Simulation summary

HSE06 + spin-orbit coupling predicts that p-type transport in monoclinic Cu2HgGeSeS3 (Cm) has a Seebeck coefficient at 900 K (doping 1e+18 per cm³) of 652 μV/K, a Seebeck coefficient at 900 K (doping 1e+19 per cm³) of 516 μV/K, a Seebeck coefficient at 900 K (doping 1e+20 per cm³) of 325 μV/K and a Seebeck coefficient at 900 K (doping 1e+21 per cm³) of 156 μV/K.